Simulation summary

We ran the learned potential PET-OMATPES, at its own relaxed structure and not DFT's on BaMnIrO6 in Cm and found that its volume in a learned potential, at its own relaxed structure is 13.49 Å³ per atom, its formation energy in a learned potential, at its own relaxed structures is -1.697 eV per atom and its energy above rivals in a learned potential, at its own relaxed structures is 58 meV per atom.